We ran r2SCAN with semicore states on a Ga atom (bonded to 5 O at 1.87 to 2.04 Å) in a-InGaZnO4 cooled at a rate of 270 × 10¹² K/s (pristine structure from quench run 4) (remark: such values missed their lab check; a learned potential made the glass; the sign means little, as η is near 1) and found that its quadrupole coupling C_Q of ⁷¹Ga is 11.2 MHz.